Te on Cu sites at the Σ9 (221)[11̄0] STGB in fcc Cu, one Te atom per 0.39 nm² of boundary, pulled along its normal at 0 K with the lateral lattice held, 80-site bicrystal 5.1 Å across at its narrowest with boundaries 12 Å apart; DFT (r2SCAN) (remark: not checked against measurements); last normal stress before it first gives way 8.8 GPa